reaction 9 Cu(P(CH3)3)(acac)(g) + 13 Al(CH3)3(g) → Cu9Al4(s) + 9 Al(acac)(CH3)2(g) + 9 P(CH3)3(g) + 21 CH3(g), acac: acetylacetonate
functional: CCSD(T) with measured sublimation enthalpies and rev-vdW-DF2's formation energy of the solid
ΔH(298 K) of reaction: 13.82 eV

non-crystalline In–Ga–Zn oxide with [In]:[Ga]:[Zn] = 1:1:2, O atom (bonded to 2 In and 1 Zn; 3.21 Å from the defect) at an O vacancy with one H 3.1 Å away (charge -1; as H on metal; the missing O was bonded to 1 In, 1 Ga and 2 Zn; the metals nearest to the vacant site are In at 1.7 Å, In at 2.1 Å, Zn at 2.2 Å, Ga at 2.7 Å and Zn at 3.2 Å)
functional: r2SCAN meta-GGA
remark: not checked against measurements; a learned potential made the glass; metals trap two of the electrons, and in HSE06 such forms are almost never as stable as charge +1; includes a lasting rearrangement of the glass; without the cell's charged background, about 0.2 eV higher per unit of positive charge; with the core hole its sign may differ
initial-state chemical shift of the O 1s binding energy from its mean in the defect-free film: -0.18 eV
initial-state ΔBE(O 1s) vs. the same atom without the defect: -0.17 eV

a free-standing (101) film of 6 cation layers cut from anatase (I41/amd) TiO2, 2×1 cell, bare, doped with 1 Ce for Ti per 39 Å² cell, dopants in the middle layers
functional: one-shot HSE06 on r2SCAN+rVV10 orbitals and geometries
remark: not checked against measurements; the k-mesh can miss a band edge
higher of the two faces' vacuum levels minus the valence band edge energy: 8.36 eV
ionization potential (IP) at the face with the lower vacuum level: 8.32 eV

AlH(CH<sub>3</sub>)<sub>2</sub> adsorbate on the Al<sub>3</sub>Sc(111) slab with mixed Al–Sc termination and a pre-existing adlayer of 4.3 N(CH<sub>3</sub>)<sub>2</sub> units per nm², cell cross-section 1.16 nm^2
functional: r2SCAN+rVV10//rev-vdW-DF2
remark: the same calculation in rev-vdW-DF2 missed its lab check on clean surfaces
chemisorption or physisorption energy (negative if bound): -1.66 eV

Nb(110) slab, initially bare, with Br surface coverage of 13.0 atoms per square nanometre, removal of one surface atom as NbBr3(g), 0.92 nm^2 surface supercell
functional: rev-vdW-DF2//r2SCAN+rVV10
remark: not checked against measurements; a rebuilt layer, which a real surface needn't reach; an upper bound
energy cost of removal at the easiest site found, with any ligands abstracted from the surface: 1.02 eV

wurtzite Al<sub>0.67</sub>Sc<sub>0.33</sub>N(0001) film sandwiched between Ti-terminated TiN(111) electrodes under short-circuit conditions, 8 cation planes thick, ordered alloy with zigzag chains of the rarer cation, rock-salt TiN strained to fit the film, single domain, with 1/3 F added for each outermost cation at its top interface, polarized away from the top interface
functional: HSE06 band edges on the r2SCAN+rVV10 line-up
remark: this method missed its lab check; the electrode is strained by up to 5.6%; an interface reacted; a band edge is near the Fermi level in r2SCAN+rVV10, so carriers may spill into the film
Schottky barrier for electrons Φ<sub>Bn</sub> (P away from the contact): 0.64 eV
electron barrier height for polarization directed toward the interface: 2.13 eV
E<sub>F</sub> − E<sub>V</sub> at the interface that the polarisation points away from: 3.57 eV
Schottky barrier for holes Φ<sub>Bp</sub> (P toward the contact): 2.08 eV

the reaction AlH3(N(CH3)3)* → AlH3* + N(CH3)3* on Al/Rh-terminated RhAl(110) precovered with 15.8 Al per nm², 1.01 nm² cell
functional: harmonic transition-state theory on RPBE//rev-vdW-DF2
remark: the barrier may be too high, as the path starts above the reactants' lowest state; the surface itself rearranges; may be too fast, as any rise to the separated fragments isn't counted
log10 of the probability of reaction per surface impingement from the gas at 300 °C: -4.9

splitting of the silicon–hydrogen bond of Si(SiH<sub>3</sub>)<sub>3</sub>–H (a cluster mimicking silicon) by HF dissolved in water, 4 additional explicit water molecules, 1 M etchant, associative mechanism
functional: ωB97M-V/SMD//B3LYP-D4
remark: this method missed its lab check
electronic part (gas phase) of the Gibbs activation barrier at 25 °C: 85.2 kJ mol⁻¹
solvation part of ΔG<sub>act</sub> (continuum model, T = 25 °C): -43.6 kJ mol⁻¹
ZPE contribution to ΔG‡ at 25 °C: -2.5 kJ mol⁻¹
thermal enthalpy contribution to the Gibbs free energy of activation at 25 °C: 0.6 kJ mol⁻¹
entropic barrier −TΔS‡ at 25 °C: 52.7 kJ mol⁻¹

pristine rutile SnO<sub>2</sub>(110), ligand transfer O* + SiF4 → O-SiF3* + F*, which hands F to a top Sn atom (originally bonded to 5 O), 1.29 nm^2 surface supercell
functional: r2SCAN+rVV10
remark: not checked against measurements; sensitive to the slab's thickness
E<sub>ads</sub> before reaction (negative = bound): -0.98 eV
ΔE<sub>rxn</sub> (separated reactants → product): -1.87 eV
minimum ΔE<sub>rxn</sub> over the sites sampled (separated reactants → product): -1.93 eV

the gas-phase reaction Al(CH3CH(CH3)O)(CH3)2 + Si(OH)2(OSiH3)2 → Al(OSi(OH)(OSiH3)2)(CH3CH(CH3)O)(CH3) + CH4, second reactant: a molecular model of a geminal silanol; surface modeled: silica
functional: ωB97X-D3(BJ)
remark: the new group bends back onto the metal, which a surface may not allow
ΔS<sub>rxn</sub> at 298 K and 1 bar: -94.8 J/(mol K)
zero-point vibrational energy contribution to the heat of reaction: 4.9 kJ mol⁻¹

Ag(111) slab, initially bare, with H surface coverage of 1.2 atoms per square nanometre, 0.86 nm^2 surface supercell
functional: r2SCAN+rVV10
mean atoms-in-molecules (AIM) charge on added H attached to 3 Ag in an fcc hollow: -0.24 e
mean length of the bonds from added H in a face-centred cubic (fcc) hollow to its 3 Ag neighbours: 1.919 Å

Ag interstitial in a-Si<sub>4</sub>O<sub>5</sub>N<sub>2</sub>, ground-state site in each structural model, averaged over models
functional: PBEsol on r2SCAN geometries
remark: not checked against measurements; a learned potential made the glass; charge or spin leaves the guest in some cells
transition level ε(0/+) measured from the VBM: 2.15 eV
transition level ε(-/0) measured from the VBM: 2.27 eV

amorphous Ga-Zn mixed oxide with a molar Ga-to-Zn ratio of 1:1, O atom (neighbours Ga at 1.85 Å (which has 4 O), Ga at 1.91 Å (4 O), Zn at 2.11 Å (4 O); 1.55 Å from the defect) at an O vacancy (charge +2; the missing O was bonded to 2 Ga and 2 Zn; nearest metals Ga at 1.8 Å, Ga at 2.0 Å, Zn at 2.1 Å, Zn at 2.6 Å and Zn at 3.4 Å)
functional: LAK on r2SCAN geometries
remark: such values missed their lab check; a learned potential made the glass
¹⁷O NMR quadrupolar coupling parameter C_Q: 4.63 MHz
η (EFG): 0.38

reaction Al(CH3)3* → Al(CH3)2* + CH3* on Al-terminated RuAl(100) precovered with 2.5 Me-amd per nm², 1.61 nm² cell, Me-amd: N,N'-dimethylacetamidinate
functional: r2SCAN+rVV10//rev-vdW-DF2
remark: the same calculation in rev-vdW-DF2 missed its lab check on clean surfaces' barriers; the layer rearranges into a higher form than its reference, and a lower one may exist; any barrier to entering the layer is left out
saddle-point energy with respect to the gaseous reactant: -0.16 eV

M-phase (P21/c) Hf<sub>0.5</sub>Zr<sub>0.5</sub>O<sub>2</sub> (-111) film with 6 layers of metal ions and vacuum on both sides, alternating Hf and Zr layers, bare, 2 Ga and 1 V_O per 44 Å² cell with Ga substituted for Hf, dopants in the second cation layer
functional: r2SCAN+rVV10
remark: not checked against measurements; includes a move of the O vacancy to the surface
average effective coordination number (ECN) of gallium atoms: 4.6
average length of the bonds formed by gallium: 1.916 Å
avg. Ga partial charge (Bader): 1.98 e
nearest-neighbor Ga–Ga distance: 3.13 Å
d<sub>min</sub>(Ga–V_O): 4.63 Å
mean change of the bond vectors well away from the dopants: 0.07 Å

zinc-blende AlAs, Si at the Al position next to O at the As position, 0 charge state, C_3v configuration
functional: RPBE at r2SCAN's lattice
O–Al separation averaged over 3 neighbours of the defect's oxygen atom (64-site supercell, single-k-point sampling): 1.904 Å
Si–As separation averaged over 3 neighbours of the defect's silicon atom (64-site supercell, single-k-point sampling): 2.449 Å

beta-Ga2O3 [C2/m], interstitial H next to interstitial O, net spin 0 μB at charge +1 and 1 μB at charge 0
functional: HISS
remark: a lower electronic state was found; one charge is never the lowest (negative U); one vibration describes it poorly; from an extrapolated curve; such values missed their lab check
HR factor, q = 0, starting at the q = +1 geometry: 130

SiO2 on the polar faces of 4H-SiC (model 4), regular C-C bond with added 2 H (charge +2; 0.1 Å into the 4H-SiC from the interface at the Si face (0001) of 4H-SiC; nearest its centre are C at 1.2 Å, H at 1.8 Å and Si at 1.8 Å) in a stack
functional: PBEsol on HSE06 geometries
remark: atoms' shifts narrowly missed their lab check; one small model of the interface; a bond of the stack has broken; the named bond stays whole, and another breaks
defect-induced initial-state C 1s CLS of a single atom at 1.2 Å from the centre of the defect: 1.07 eV
defect-induced initial-state Si 2p CLS of a single atom at 1.8 Å from the centre of the defect: 0.99 eV
defect-induced initial-state C 1s CLS of a single atom at 1.9 Å from the centre of the defect: 0.89 eV
defect-induced initial-state Si 2p CLS of a single atom at 2.0 Å from the centre of the defect: 1.57 eV
defect-induced initial-state O 1s CLS of a single atom at 2.1 Å from the centre of the defect: 1.26 eV
defect-induced initial-state O 1s CLS of a single atom at 2.2 Å from the centre of the defect: 3.35 eV

Al<sub>8</sub>SbAs<sub>7</sub> [No. 216], H at the Sb position, atomically ordered alloy
functional: HSE06 hybrid DFT
remark: a further charge may be stable
highest thermodynamically stable charge state: 2 e

cristobalite-like GeSe<sub>2</sub> [No. 122], Pt at the Ge position
functional: HSE06 hybrid DFT
distance between Pt and its nearest neighbor Se in the +1 charge state: 2.36 Å
off-centre displacement of the Pt atom at charge +1: 0.22 Å
distance between Pt and its nearest neighbor Se in the 0 charge state: 2.37 Å
off-centre displacement of the Pt atom at charge 0: 0.39 Å
distance between Pt and its nearest neighbor Se in the -1 charge state: 2.42 Å
off-centre displacement of the Pt atom at charge -1: 0.27 Å

reaction SiH3N(CH3)2* → N(CH3)2* + SiH3* on Si-terminated PtSi(011) (axes b < a < c) precovered with 15.8 Si per nm², cell cross-section 1.58 nm^2
functional: harmonic transition-state theory on r2SCAN+rVV10//rev-vdW-DF2
remark: the same calculation in rev-vdW-DF2 missed its lab check on clean surfaces' barriers; the surface itself rearranges; the search may have missed a lower arrangement of the layer; DFT didn't follow the whole path; may be too fast, as any rise to the separated fragments isn't counted
decadic logarithm of the forward rate coefficient in s⁻¹ at 200 °C: 9.7
decadic logarithm of the forward rate coefficient in s⁻¹ at 300 °C: 10.1
decadic logarithm of the forward rate coefficient in s⁻¹ at 400 °C: 10.4
log10 of the probability of reaction per surface impingement from the gas at 300 °C: 0.0

Ta2Si [I4/mcm], free-standing 0.48 nm diameter [110] nanowire, 10 atoms per repeat, as Ta6Si4, 300 K, current along the wire
functional: PBEsol on rescaled r2SCAN geometries
remark: not checked against measurements
G<sub>ball</sub> (ΔE<sub>F</sub> = -0.2 eV): 2.82 G₀
G<sub>ball</sub> (ΔE<sub>F</sub> = -0.1 eV): 2.45 G₀
G<sub>ball</sub> (ΔE<sub>F</sub> = +0.1 eV): 1.98 G₀
G<sub>ball</sub> (ΔE<sub>F</sub> = +0.2 eV): 1.83 G₀

Ti(CH<sub>3</sub>)Cl<sub>3</sub> + SiH<sub>2</sub>Cl<sub>2</sub> → TiHCl<sub>3</sub> + SiHCl<sub>2</sub>CH<sub>3</sub> TS (ligand exchange, gas phase), reaction path with 2S+1 = 1
functional: ωB97X-D3(BJ)
Ti-C distance (breaking bond): 2.30 Å
Mayer bond order of the breaking Ti–C bond: 0.57
Si-H distance (breaking bond): 1.57 Å
Mayer bond order of the breaking Si–H bond: 0.55
bond-forming Ti···H distance: 1.83 Å
MBO(Ti···H) for the bond being formed: 0.36

wurtzite ZnS alloyed with Mg at 41.7% of the cation sites, fully relaxed Zn<sub>28</sub>Mg<sub>20</sub>S<sub>48</sub> supercell, one special quasi-random structure
functional: HSE06 on r2SCAN+rVV10 geometries
remark: this method missed its lab check
calculated band gap (counting any defect levels): 3.87 eV